In-As bond breaking by HCl(aq) in InAs modeled as an In(OH)2(H2O)-AsH2 cluster, 3 more waters included explicitly, 1 mol dm⁻³ etchant with its components already associated, metal first takes up the new ligand | ωB97M-V/SMD//B3LYP-D4 (remark: this method missed its lab check; includes the metal's uptake of water; the metal may hold too few waters) | Gibbs energy of the first transition state relative to the separated reactants (In-Cl forms and In-O breaks, 25 °C): -44.5 kJ/mol | Gibbs energy of the product complex relative to the separated reactants (25 °C): -30.4 kJ/mol
SiH2(SiH3)-SiH3 + HO2⁻ reaction in water (Si–Si bond oxidation, silicon cluster model), multistep oxidation in 1 M etchant with 2 extra explicit solvent waters | LC-ωPBE-D3(BJ)/SMD//B3LYP-D4 (remark: this method missed its lab check; the vibrations don't confirm a saddle) | Gibbs energy of the first transition state relative to the separated reactants (Si-O forms, 25 °C): 38.1 kJ/mol
acetic-acid-mediated cleavage of the Si-N bond of SiF3-N(SiH3)2 in water (cluster model of silicon nitride), 3 additional explicit water molecules, 1 M etchant, associative mechanism | LC-ωPBE-D3(BJ)/SMD//B3LYP-D4 (remark: this method missed its lab check; no saddle was found, so a constrained structure stands in for it) | Gibbs energy of the first transition state relative to the separated reactants (Si-O forms, 25 °C): 34.1 kJ/mol
aqueous cleavage of the Si-Si bond of SiH-Si at a corner of a ten-atom cage cut from silicon and capped with H, as on a (111) face (a cluster model of silicon) by F⁻ with NH4⁺, microsolvated by 3 additional H2O, c(preassociated etchant) = 1 mol/L, direct path without an adduct | r2SCAN-D4/SMD//B3LYP-D4 (remark: this method missed its lab check; no saddle was found, so a constrained structure stands in for it) | Gibbs energy of the first transition state relative to the separated reactants (Si-F forms and Si-Si breaks, 25 °C): 120.4 kJ/mol
breaking of the Sn-O bond in a cluster model of SnO2, Sn(OH)3-OSn(OH)3, on reaction with F⁻ in the aqueous phase, 4 added explicit waters, c(etchant) = 1 mol/L, via initial addition of the new group to the metal | ωB97M-V/C-PCM//B3LYP-D4 (remark: this method missed its lab check; includes the metal's uptake of water; the metal may hold too few waters; forms with a further bridge, which can be much lower, were left out) | Gibbs energy of the first transition state relative to the separated reactants (Sn-F forms, 25 °C): -87.9 kJ/mol | Gibbs energy of the intermediate relative to the separated reactants (with the bond whole and a new group other than water on the metal, 25 °C): -152.0 kJ/mol | Gibbs energy of the second transition state relative to the separated reactants (Sn-O breaks, 25 °C): -106.4 kJ/mol | Gibbs energy of the product complex relative to the separated reactants (25 °C): -129.2 kJ/mol
aqueous Ge-Si scission with NH2O⁻ as the etching species (GeH3-SiH3 cluster for SiGe), 3 additional explicit water molecules, 1 M etchant, direct pathway without adduct formation | LC-ωPBE-D3(BJ)/SMD//B3LYP-D4 (remark: this method missed its lab check; no saddle was found, so a constrained structure stands in for it) | Gibbs energy of the first transition state relative to the separated reactants (Ge-O forms and Ge-Si breaks, 25 °C): 118.2 kJ/mol
aqueous-phase Si–N bond scission by HF + H3O⁺ in the SiCN model cluster Si(NH2)3-N(CH3)SiH3, microsolvated by 3 additional H2O, c(preassociated etchant) = 1 mol/L, associative path | ωB97M-V/C-PCM//B3LYP-D4 (remark: this method missed its lab check; no saddle was found, so a constrained structure stands in for it) | Gibbs energy of the first transition state relative to the separated reactants (Si-O forms, 25 °C): -35.1 kJ/mol
aqueous cleavage of the Si-H bond of Si-H at a corner of a ten-atom cage cut from silicon and capped with H, as on a (111) face (a cluster model of silicon) by water (helped by H3PO4), 3 additional explicit water molecules, 1 M etchant, associative mechanism | ωB97M-V/SMD//B3LYP-D4 (remark: this method missed its lab check; in ωB97M-V/SMD it lies below a neighboring minimum, so is no barrier from that side) | Gibbs energy of the first transition state relative to the separated reactants (Si-O forms and H transfer, 25 °C): 147.8 kJ/mol